{"compound": "GaN", "space_group": "P6_3mc", "system": "Cu_Ga at an (a+c)-type threading mixed dislocation, b = 1/3⟨11-23⟩, line direction [0001], slip plane (1-100), lowest-energy core found, one defect every 10.4 Å along the line", "method": "r²SCAN", "nearest-neighbor distance of Cu at the dislocation core, charge state -1 [Å]": 1.89, "Löwdin atomic charge of Cu at the dislocation core (defect charge state -1) [e]": 1.11, "Hirshfeld-projected atomic moment of copper at the dislocation core for defect charge -1 [Bohr magnetons]": 0.42, "distance of the lowest-energy site from the dislocation core centre, charge state -1 [Å]": 4.6, "ΔV/V (Voronoi) of its most favorable site in the clean core (q = -1) [%]": 8.5}
{"compound": "monoclinic HfO2", "space_group": "P2_1/c", "system": "pair made of S incorporated on the O sublattice and W incorporated on the Hf sublattice, energetically preferred configuration in each charge state", "method": "r²SCAN", "remark": "not checked against measurements", "Ω_rel at q = 0 [Å3]": 1.0}
{"compound": "pristine Cu(111) after an uptake of 6.1 N atoms nm⁻²", "system": "recoil ejection of CuN from the surface, kick along the outward normal to the group CuN as a whole with ligands that it shared with its neighbours, which has 5 Cu-Cu, 1 Cu-N and 3 N-Cu bonds to the surface and whose Cu is outermost, 0.66 nm² cell at 0 K, one trajectory after a recoil of 8.445 eV, the departing fragment being the kicked atoms with any ligands that hung on them, less any that have broken away", "method": "r2SCAN molecular dynamics", "sum of the atomic-sphere magnetic moments of the departing fragment at 12.96 fs [Bohr magnetons]": 0.00, "sum of the atomic-sphere magnetic moments of the departing fragment at 25.81 fs [Bohr magnetons]": 0.00, "sum of the atomic-sphere magnetic moments of the departing fragment at 40.36 fs [Bohr magnetons]": 0.46, "sum of the atomic-sphere magnetic moments of the departing fragment at 65.44 fs [Bohr magnetons]": 0.00, "sum of the atomic-sphere magnetic moments of the departing fragment at 96.31 fs [Bohr magnetons]": 0.12, "sum of the atomic-sphere magnetic moments of the departing fragment at 135.61 fs [Bohr magnetons]": 0.08}
{"compound": "CuAl2", "space_group": "I4/mcm", "system": "suspended (101)-oriented film, 1.12 nm in thickness,, 18 atomic layers thick, terminated on each side by Al 0.34 Å above the next Cu plane before relaxation, ordered top-side H adsorption at 4.3×10¹⁴ atoms/cm², [1-1-1] transport at 300 K", "method": "r²SCAN", "remark": "not checked against measurements; for the clean film: partly reconstructed from the ideal cut", "ballistic conductance normalized to the clean-film value in the same crystallographic direction": 0.875}
{"compound": "perovskite BaTiO3:Bi,Sc (1 Bi_Ba + 1 Sc_Ti per 8 f.u.)", "system": "single SQS, relaxed to zero stress", "method": "PBEsol", "remark": "not checked against measurements", "energy measured from the phase-separated perovskites 0.875 BaTiO3 + 0.125 BiScO3 [meV per formula unit]": 26.4}
{"compound": "wurtzite AlN", "system": "pair made of Sc incorporated on the Al sublattice and Ti incorporated on the Al sublattice, charge -1, spin 1, about Cs symmetry, nucleus: Sc with 4 N at 2.05 to 2.09 Å, part of the defect, 2.85 Å from the atom with the most spin", "method": "DD-PBE0 on HSE06 geometries", "remark": "not checked against measurements", "⁴⁵Sc quadrupolar coupling constant CQ [MHz]": 8.88}
{"compound": "gaseous Mo(SiH2I)I3", "method": "ωB97X-D3(BJ)", "dipole moment [D]": 2.61}
{"compound": "O adsorbed on clean ZrN(100), coverage 2.4 nm⁻²", "system": "removal of one surface atom as ZrO2(g), 0.84 nm² surface cell", "method": "RPBE//r2SCAN+rVV10", "remark": "not checked against measurements; a rebuilt layer, which a real surface needn't reach; an upper bound", "removal energy of the most easily removed site found, with surface species providing any ligands [eV]": 5.30}
{"compound": "GaEt3 adsorbed on bare MgO(100)", "system": "adsorbed without dissociation, 0.71/nm²", "method": "HSE06-D3//r2SCAN+rVV10", "remark": "not checked against measurements", "ΔE_ads (negative means binding) [eV]": -1.81}
{"compound": "HfO2 (amorphous) on WS2 (monolayer)", "system": "O atom (bonded to 3 Hf at 1.99 to 2.12 Å; 3.9 Å from the defect's centre; 3.3 Å into the amorphous HfO2 from the interface) at an O vacancy (charge +2; 2.1 Å into the amorphous HfO2 from the interface) in a stack", "method": "r2SCAN ΔSCF on HSE06+D3(BJ) geometries", "remark": "atoms' shifts narrowly missed their lab check; one small model of the interface; includes a wider rearrangement of the stack", "O 1s binding energy shift with respect to the same atom without the defect [eV]": 1.02}
{"compound": "ordered Hf0.5Zr0.5O2", "space_group": "Pc", "system": "pair made of Si incorporated on the Hf sublattice and interstitial O, polar orthorhombic phase, Hf and Zr in alternate (001) planes, charge +1, spin 1/2, about C1 symmetry, nucleus: Si with 6 O at 1.73 to 1.88 Å, part of the defect, 1.83 Å from the atom with the most spin", "method": "r2SCAN on HSE06 geometries", "remark": "this charge is never the stable one", "spin-up minus spin-down electron count in the atom's Voronoi cell [electrons]": -0.007}
{"compound": "amorphous oxide of In and Ga in the atomic ratio 1:1", "system": "O atom (bonded to 3 In and 1 Ga at 2.00 to 2.19 Å), defect-free, melt-quenched sample 5", "method": "LAK on r2SCAN geometries", "remark": "such values missed their lab check; a learned potential made the glass", "nuclear quadrupole coupling constant C_Q of ¹⁷O [MHz]": 2.17}